Task: estimate the r2SCAN (Freysoldt) result for threefold vacancy beside Mg in polar HfO2 at Δμ(O) = −2 eV (remark: Fermi level 2 eV below the conduction edge).
Answer: formation energy 2.01 eV